First-principles data

| Crystal | Space group | Case | Functional | Remark | Result |
|---|---|---|---|---|---|
| TlTcO4 | I41/a | - | DFT (PBEsol) | - | lowest zone-center optical phonon frequency (negative if imaginary) 41.13 cm-1; average high-frequency dielectric constant 4.307; directionally averaged long-wavelength refractive index 2.075; linear birefringence (e-ray index minus o-ray index) -0.068 |
| trigonal copper aluminum telluride | P3m1 | under an applied pressure of 2 GPa | MACE-MPA-0 (machine-learned potential) | - | lowest zone-center optical phonon frequency (negative if imaginary) 37.25 cm-1 |
| rhombohedral AlBiO3 | R-3 | -1.2% equibiaxial strain in (0001) | r2SCAN+D4 | - | lowest zone-center optical phonon frequency (negative if imaginary) 111.0 cm-1 |
| orthorhombic Sn3SiO8 | Cmmm | uniaxially strained by +2% along [001] | DFT (PBE) | - | lowest zone-center optical phonon frequency (negative if imaginary) 121.8 cm-1 |
| orthorhombic MgZn2Te3 | Imm2 | - | DFT (PBEsol) | - | lowest zone-center optical phonon frequency (negative if imaginary) 48.84 cm-1; average high-frequency dielectric constant 7.694; directionally averaged long-wavelength refractive index 2.774 |
| tetragonal lithium indium oxide | - | -1.2% equibiaxial strain in (001) | PET-MAD-S 1.6 (machine-learned potential) | - | lowest zone-center optical phonon frequency (negative if imaginary) 129.3 cm-1 |
| rutile germania | P42/mnm | - | DFT (PBE) | - | lowest zone-center optical phonon frequency (negative if imaginary) 151.4 cm-1 |
| trigonal LiPdGaH6 | P-31c | - | PET-MAD-S 1.6 (machine-learned potential) | - | lowest zone-center optical phonon frequency (negative if imaginary) -82.73 cm-1 |
| Pt2Co3Ge2Si3 | P3m1 | - | SevenNet-0 (machine-learned potential) | - | lowest zone-center optical phonon frequency (negative if imaginary) 37.32 cm-1 |
| hexagonal SnSiC2 | P63mc | - | PBE+D3 | - | lowest zone-center optical phonon frequency (negative if imaginary) 85.20 cm-1 |
| rhombohedral SiGe | R-3m | - | GFN1-xTB (tight binding) | - | lowest zone-center optical phonon frequency (negative if imaginary) 69.68 cm-1 |
| trigonal lanthanum yttrium sulfide | P3m1 | uniaxially strained by +0.5% along [11-20] | DFT (PBEsol) | - | lowest zone-center optical phonon frequency (negative if imaginary) 83.67 cm-1 |
| cubic Co2RuSi | Fm-3m | lattice fixed to that of Co2FeSi | MACE-MPA-0 (machine-learned potential) | - | lowest zone-center optical phonon frequency (negative if imaginary) 142.2 cm-1 |
| trigonal Cd4Zn2S5Te | P3m1 | under an applied pressure of 0.5 GPa | PET-OMAD-S (machine-learned potential) | - | lowest zone-center optical phonon frequency (negative if imaginary) 22.59 cm-1 |
| trigonal SrZn2PAs | P3m1 | - | MACE-MPA-0 (machine-learned potential) | - | lowest zone-center optical phonon frequency (negative if imaginary) 73.18 cm-1 |
| monoclinic GeSi3 | P21/m | - | optB88-vdW | - | lowest zone-center optical phonon frequency (negative if imaginary) 67.81 cm-1 |
| monoclinic magnesium metasilicate | C2/m | - | DFT (PBE) | - | lowest zone-center optical phonon frequency (negative if imaginary) 141.8 cm-1 |
| orthorhombic MgCd2SSe2 | Imm2 | -2.4% equibiaxial strain in (001) | DFT-LDA | doubtful | lowest zone-center optical phonon frequency (negative if imaginary) 39.85 cm-1 |
| Co2NiAl6 | P-3m1 | - | SevenNet-0 (machine-learned potential) | - | lowest zone-center optical phonon frequency (negative if imaginary) 100.7 cm-1 |
| monoclinic Ga2GeSiO7 | Cm | - | MACE-MPA-0 (machine-learned potential) | - | lowest zone-center optical phonon frequency (negative if imaginary) -34.66 cm-1 |
| rhombohedral Pd4Sn3Si | R3 | - | PET-MAD-S 1.6 (machine-learned potential) | - | lowest zone-center optical phonon frequency (negative if imaginary) 53.48 cm-1 |
| rhombohedral Ga4PAs2Sb | R3m | - | SevenNet-l3i5 (machine-learned potential) | - | lowest zone-center optical phonon frequency (negative if imaginary) 43.64 cm-1 |
| orthorhombic In5Sc3N8 | Cmm2 | - | PET-MAD-S 1.6 (machine-learned potential) | - | lowest zone-center optical phonon frequency (negative if imaginary) 98.12 cm-1 |
| NiO | P42/mmc | - | SevenNet-l3i5 (machine-learned potential) | - | lowest zone-center optical phonon frequency (negative if imaginary) 107.7 cm-1 |